{"compound": "4H-SiC", "space_group": "P63mc", "system": "interstitial platinum atom (Pt_i), 4H polytype, charge +1, spin 1/2, about C1 symmetry, nucleus: Si with 4 C at 1.85 to 1.93 Å and 1 Pt at 2.53 Å, 1.87 Å from the atom with the most spin", "method": "DD-PBE0 on HSE06 geometries", "net spin on the atom (in its Voronoi cell) [electrons]": 0.012}
{"compound": "formation of COOH* and H* from HCOOH* on the Ir(111) slab with EtCp preadsorbed at a surface density of 1.9 nm⁻²", "system": "periodic surface cell of 1.61 square nanometres", "method": "rev-vdW-DF2", "remark": "this method missed its lab check on clean surfaces' barriers", "activation barrier from the adsorbed reactant [eV]": 0.55, "reverse activation barrier from the separately adsorbed products [eV]": 1.20}
{"compound": "amorphous In-Ga-O with In:Ga = 1:5", "system": "O atom (bonded to 1 In and 2 Ga; 2.60 Å from the defect) at an O vacancy (charge +2; the missing O was bonded to 2 In and 2 Ga; nearest metals Ga at 1.7 Å, Ga at 2.2 Å, In at 2.5 Å, In at 2.9 Å and Ga at 3.1 Å)", "method": "LAK on r²SCAN geometries", "remark": "such values missed their lab check; a learned potential made the glass; includes a lasting rearrangement of the glass", "quadrupole coupling C_Q of ¹⁷O [MHz]": 5.43}
{"compound": "cubic BN", "space_group": "F-43m", "system": "vacancy-hydrogen pair (Vac_N–H_i), C3v-symmetric defect, net charge +2", "method": "r²SCAN", "remark": "the H fills the vacancy", "bond length H-B (at the defect, 96-site cell, one k-point) [Å]": 1.445, "net spin moment [μB]": 0}
{"compound": "hydroxylated monoclinic HfO2 (001) facet with 7.6 μ-OH groups per nm²", "system": "C atom (bonded to 3 H and C) of intact adsorbed EtOH, coverage 0.95 × 10¹⁴ cm⁻²", "method": "PBEsol ΔSCF on r²SCAN+rVV10 geometries", "remark": "not checked against measurements", "core-level C 1s binding-energy shift (relative to C bonded to 3 H and C in gaseous EtOH) [eV]": -0.24}
{"compound": "reaction Si2H6* → 2 SiH3* on Ni/Si-terminated NiSi(111) precovered with 1.9 dmap per nm²", "system": "1.54 nm² cell, dmap: 1-dimethylamino-2-propoxide", "method": "harmonic transition-state theory on RPBE//rev-vdW-DF2", "remark": "the layer has a lower arrangement that the search missed", "log10 of the backward rate constant in s⁻¹ (300 °C, per site at unit coverages)": -1.2, "log10 of the reaction probability per collision from the gas (300 °C, if the layer doesn't block it)": -14.5}
{"compound": "an O vacancy with added N near the interface of amorphous Hf0.5Zr0.5O2 on amorphous SiO2", "system": "1.2 Å into the amorphous Hf0.5Zr0.5O2 from interface 1", "method": "HISS", "remark": "one site in one model; a nearby site is lower; a lower state of another sort isn't counted; a lower structure may be missing; not checked against measurements", "binding energy (positive if bound) relative to a free N atom (Fermi level at mid-gap of amorphous Hf0.5Zr0.5O2) [eV]": 3.51}
{"compound": "NiN* → Ni* + N* on Al-terminated NiAl(100)", "method": "rev-vdW-DF2", "remark": "this method puts whole depositions too far uphill", "reaction energy (each species adsorbed separately) [eV]": -1.00}
{"compound": "cubic C", "space_group": "Fd-3m", "system": "substitutional lithium atom (Li_C), charge +1, spin 1, about C3v symmetry, nucleus: C with 4 C at 1.53 to 1.55 Å, 2.33 Å from the atom with the most spin, mean of 6 alike", "method": "PBEsol on HSE06 geometries", "remark": "may be spin-contaminated", "isotropic ¹³C hyperfine coupling a [MHz]": 10.9, "axial ¹³C hyperfine coupling b (A∥ = a + 2b) [MHz]": 2.65, "net spin on the atom (in its Voronoi cell) [electrons]": 0.039}
{"compound": "amorphous In-Ga-Zn oxide (In:Ga:Zn = 1:1:2)", "system": "Zn atom (neighbours O at 1.83, 1.90 and 1.92 Å; nearest metal Zn at 2.84 Å; 2.75 Å from the defect) at an O vacancy (charge +2; the missing O was bonded to 2 In and 2 Zn; nearest metals Zn at 1.8 Å, In at 2.3 Å, In at 2.3 Å, Zn at 2.8 Å and Ga at 3.3 Å)", "method": "HSE06 ΔSCF on r²SCAN geometries", "remark": "not checked against measurements; a learned potential made the glass; without the cell's charged background, about 0.2 eV higher per unit of positive charge", "core-level Zn 2p binding-energy shift (relative to its element's mean in the defect-free film) [eV]": 0.80}
{"compound": "a shorted capacitor of tetragonal (P4mm) BaTiO3 (001) between O-ended RuO2(110) electrodes", "system": "11 cation planes thick, ending in BaO, rutile RuO2 strained to fit the film, single domain, polarity named as it started, at the interface that the polarization points away from", "method": "r²SCAN+rVV10", "remark": "not checked against measurements; the film didn't stay uniform, so its phase and any polarization are only the starting ones; an interface reacted", "areal density of contacts from the film's Ba to the electrode's Ru [per nm²]": 24.2, "shortest length of contacts from the film's Ba to the electrode's Ru [Å]": 3.27, "mean length of contacts from the film's Ba to the electrode's Ru [Å]": 3.88}
{"compound": "hexagonal Ru", "space_group": "P63/mmc", "system": "cleavage fracture on a (0001) plane decorated with Y_Ru substitutional defects, yttrium sheet concentration 3.95/nm², equivalent to 1 in every 4 primitive planar cells, neutral supercell, split at an interlayer distance of 2.13 Å", "method": "r²SCAN", "traction (at a rigid opening of 2.2 Å) [GPa]": 7.23}
{"compound": "decomposition of adsorbed Mo(acac)3 to adsorbed Mo(acac)2 and adsorbed acetylacetonate on the molybdenum (110) surface precovered with 9.1 oxygen atoms per square nanometer", "system": "1.75 nm² cell, acac: acetylacetonate", "method": "rev-vdW-DF2", "remark": "this method missed its lab check on clean surfaces' barriers; a lower path may have been missed", "activation barrier from the adsorbed reactant [eV]": 0.23, "energy of the transition state relative to the gas-phase reactant [eV]": -4.31}
{"compound": "amorphous Ga-Zn-O with Ga:Zn = 5:1", "system": "O atom (bonded to 3 Ga; 3.83 Å from the defect) at interstitial H (charge +1; as a hydroxyl; nearest metals Ga at 2.3 Å, Zn at 2.4 Å, Zn at 2.8 Å, Ga at 3.0 Å and Ga at 3.3 Å)", "method": "r²SCAN", "remark": "such values missed their lab check; a learned potential made the glass", "quadrupole coupling C_Q of ¹⁷O [MHz]": 5.91, "field-gradient asymmetry η": 0.38}
{"compound": "pristine anatase TiO2(101)", "system": "N atom (bonded to N, and to Ti of the surface) of intact adsorbed N2O, coverage 0.86 × 10¹⁴ cm⁻²", "method": "r²SCAN on r²SCAN+rVV10 geometries", "Bader charge of N (ground state) [e]": 0.28}
{"compound": "amorphous Ga-Zn-O with Ga:Zn = 1:5", "system": "O atom (bonded to 4 Zn; 3.03 Å from the defect) at interstitial H (charge +1; as a hydroxyl; nearest metals Zn at 2.4 Å, Zn at 2.4 Å, Zn at 2.5 Å, Zn at 2.5 Å and Zn at 2.7 Å)", "method": "r²SCAN", "remark": "such values missed their lab check; a learned potential made the glass", "quadrupole coupling C_Q of ¹⁷O [MHz]": 2.65, "field-gradient asymmetry η": 0.84}
{"compound": "a free-standing (001) film of 6 cation layers cut from monoclinic (P21/c) Hf0.5Zr0.5O2", "system": "Hf and Zr in alternate planes, 2×1 cell, bare, doped with 1 Ca for Hf and 1 O vacancy per 53 Å² cell, dopants in the middle layers", "method": "r²SCAN+rVV10", "remark": "not checked against measurements; the k-mesh can miss a band edge", "ionisation energy (face with the higher vacuum level before doping) [eV]": 8.12, "ionisation energy (face with the lower vacuum level before doping) [eV]": 7.28, "electron affinity (face with the higher vacuum level before doping) [eV]": 4.06, "electron affinity (face with the lower vacuum level before doping) [eV]": 3.22, "calculated band gap (counting any surface states) [eV]": 4.1}
{"compound": "amorphous In-Ga oxide (In:Ga = 1:1)", "system": "Ga atom (bonded to 4 O; 3.96 Å from the defect) at an O vacancy (charge 0; the missing O was bonded to 1 In and 2 Ga; nearest metals In at 1.5 Å, Ga at 1.8 Å, Ga at 2.5 Å, Ga at 3.0 Å and Ga at 3.6 Å)", "method": "r²SCAN", "remark": "such values missed their lab check; a learned potential made the glass", "quadrupole coupling C_Q of ⁷¹Ga [MHz]": -9.4, "field-gradient asymmetry η": 0.86}
{"compound": "baddeleyite (ZrO2)", "system": "silicon-vacancy pair (Si_Zr–Vac_O), charge -1, spin 1/2, on the O site with 3 Zr at a mean 2.09 Å, about C1 symmetry, nucleus: Zr with 6 O at 2.03 to 2.20 Å, 3.45 Å from the atom with the most spin", "method": "PBEsol on HSE06 geometries", "quadrupole coupling eQVzz/h of ⁹¹Zr [MHz]": -66.4, "net spin on the atom (in its Voronoi cell) [electrons]": 0.041}
{"compound": "amorphous In-Ga-O with In:Ga = 3:1", "system": "mean spectrum of 8 random O atoms, undefected host, quenched structure no. 7, broadening width 1 eV, energies corrected to reproduce the experimental peak in ZnO", "method": "r²SCAN with half a core hole", "remark": "such values missed their lab check; a learned potential made the glass", "onset of the O K-edge absorption (where the cross-section reaches 0.25 Mb) [eV]": 531.83, "centroid of the O K-edge absorption (over 528 to 548 eV) [eV]": 538.65, "peak energy of the O K-edge absorption (1st of 2 peaks) [eV]": 534.2, "peak energy of the O K-edge absorption (2nd of 2 peaks) [eV]": 538.8}
{"compound": "Ti5Si3", "space_group": "P63/mcm", "system": "interstitial Cl next to a vacancy of Ti, vacancy on the 6g Ti site", "method": "RPBE + defect scattering theory", "remark": "not checked against measurements; only the initial slope, as a whole at.% may add far less", "residual resistivity in the dilute limit (averaged over directions) [μΩ cm per at.%]": 79.2}
{"compound": "aqueous cleavage of the Si-O bond of Si(OH)2-O in the ring Si(OH)2O(SiH2O)3 (a cluster model of SiO2) by H2PO4⁻", "system": "with 3 extra explicit water molecules and 1 M etchant, via an associative route", "method": "r²SCAN-D4/SMD//B3LYP-D4", "remark": "this method missed its lab check; in ωB97M-V/SMD it lies below a neighboring minimum, so is no barrier from that side", "Gibbs energy of the third transition state relative to the separated reactants (Si-O breaks, 25 °C) [kJ/mol]": 64.9}
{"compound": "the gas-phase ligand exchange GeH3Cl + SiH4 → GeH4 + SiH3Cl", "method": "ωB97X-D3(BJ)", "Ge-Cl distance (reacting bond in the first reactant) [Å]": 2.15, "Ge-Cl Mayer bond order (reacting bond in the first reactant)": 1.01, "Hirshfeld charge on the Ge in the first reactant [e]": 0.33, "Si-H distance (reacting bond in the second reactant) [Å]": 1.48, "Si-H Mayer bond order (reacting bond in the second reactant)": 0.96, "Hirshfeld charge on the Si in the second reactant [e]": 0.29}
{"compound": "clean β-Mo2N(001) slab", "system": "ordered monolayer of the thiol C8H18S (R-SH → RS* + ½ H2, R = octyl)", "method": "rev-vdW-DF2", "remark": "this kind of calculation missed its lab check; r2SCAN+rVV10's magnetism here may be an artefact", "packing density with the lowest energy per molecule (out of 3.69 and 5.54) [molecules/nm²]": 3.69}